Computed values

optB88-vdW//rev-vdW-DF2 run on surface reaction RhCl(PF3)2(ads) + BH2(ads) → Rh(PF3)2(ads) + BH2Cl(ads) on Rh(100) (remark: this method puts whole depositions too far uphill; a bond is so stretched that an adsorbate may be little more than its pieces; a ligand is bound by another atom than usual) finished: reaction energy (each species adsorbed separately) = 0.73 eV
RPBE//rev-vdW-DF2 run on the reaction CpH* → (Cp)* + H* on Ni-terminated δ-Ni2Si(100) (axes b < a < c) precovered with 15.3 Si per nm², 1.05 nm² cell (remark: not checked against measurements; the surface itself rearranges) finished: reaction energy (each species adsorbed separately) = 0.32 eV
rev-vdW-DF2 run on surface decomposition of CH2CH* to CH2C* + H* on the Al termination of NiAl(100) (remark: not checked against measurements) finished: reaction energy (each species adsorbed separately) = 0.22 eV
r2SCAN+rVV10 run on α-cristobalite SiO2(101) with a single-silanol surface concentration of 4.9 × 10¹⁴ cm⁻², reaction Ga-O-H* + SiMe3(NMe2) → Ga-O-SiMe3* + HNMe2 (next cycle's ligand exchange; following O-H* + GaMe3 → O-GaMe2* + CH4 and then O-GaMe2* + H2O → O-GaMe(OH)* + CH4 and then O-GaMe(OH)* + H2O → O-Ga(OH)2* + CH4; the grafted Ga is bonded to one O and one OH of the surface), 1.63 nm² supercell (remark: not checked against measurements; the starting surface has a lower form) finished: reaction energy (from the separated reactants to the separated products) = -0.74 eV, reaction energy (from the separated reactants to the separated products, at the best site found) = -0.92 eV, reaction energy (from the separated reactants to the adsorbed products, before desorption) = -1.14 eV, desorption energy of the gaseous product = 0.40 eV
optB88-vdW//rev-vdW-DF2 run on reaction CH3OH* → CH3* + OH* on Ru(0001) precovered with 1.9 (MeCp) per nm², surface cell area 1.59 nm² (remark: not checked against measurements) finished: reaction energy (each species adsorbed separately) = -0.87 eV
rev-vdW-DF2 run on elementary step ZrBr3* → ZrBr2* + Br* on D0₂₃-type ZrAl3(110) with Al termination (remark: this method puts whole depositions too far uphill) finished: reaction energy (each species adsorbed separately) = -0.26 eV
HSE06-D3(BJ)//r2SCAN+rVV10 run on Si(001) 2×1 surface without co-adsorbates, reaction Ge2H5* → GeH2* + GeH3* (decomposition of an adsorbed fragment; the group's GeH3 moves to a surface Si atom that is bonded to its site, and its Ge atom bonds to a surface Si atom that is bonded to its site) at neighbouring atoms of two dimers in one row (Si-Ge2H5 and Si-H), 2.36 nm² surface cell (remark: not checked against measurements; the reference surface relaxed to a lower form) finished: reaction energy (to the product, at the best site found) = -0.83 eV
RPBE//rev-vdW-DF2 run on CH3CH2OH* dissociation to CH3CHOH* + H* on (CH3)3CN/Mo(110) with 2.9 (CH3)3CN species/nm², surface cell area 1.75 nm² (remark: not checked against measurements) finished: reaction energy (each species adsorbed separately) = 0.05 eV
PBE0-D3(BJ) on r2SCAN+rVV10 geometries run on amorphous GeSe2, reaction Ge-Se + HF → Ge-F + H-Se of one molecule with one Ge-Se bond, at one 2.44 Å bond picked for a low transition state, with the attacked Ge bonded to 2 Se, and the leaving Se to 2 Ge at an angle of 94° to the bond (remark: the same calculation in r2SCAN+rVV10 missed its lab check on reaction energies; a learned potential made the glass; the attacked bond doesn't fully break) finished: reaction energy (from the free gas and the empty glass, negative if favourable) = 0.23 eV
r2SCAN+rVV10 run on amorphous Al2O3 (bare surface), etch step *AlCl + HCl(g) → *AlCl-Cl + H (on 1 Cl) (HCl splitting its H-Cl bond; once the site has reacted with 1 HCl), one Al whose initial neighbour distances are O 1.71, O 1.79, O 1.82, Cl 2.11 Å, in a 1.11 nm² cell (remark: not checked against measurements; one patch of a glass that a learned potential made; other bonds change too; the product isn't quite the equation's) finished: reaction energy (from the separated reactants to the product) = -0.41 eV
HSE06-D3(BJ)//r2SCAN+rVV10 run on H-covered Si0.5Ge0.5(100) surface (2×1, 1 H on each dimer atom), etch step H(g) → H (on the site's neighbour Ge), with the surface's Ge-Ge parted (the first reaction of H• near the Ge-Ge back bond of (*Ge)(*Si)(*SiH)GeH), near the site: one Ge that starts bonded to Si at 2.38, Ge at 2.44, Ge at 2.44 and Ge at 2.46 Å, 1.22 nm² cell (remark: not checked against measurements; one random arrangement of the alloy) finished: reaction energy (from the separated reactants to the product) = -0.95 eV
RPBE//rev-vdW-DF2 run on reaction Co(tmeda)Cl2* + BH2* → Co(tmeda)Cl* + BH2Cl* on Co(0001), tmeda: tetramethylethylenediamine (remark: this method puts whole depositions too far uphill; a bond is so stretched that an adsorbate may be little more than its pieces; a pose with a barely broken bond is lower) finished: reaction energy (each species adsorbed separately) = 0.20 eV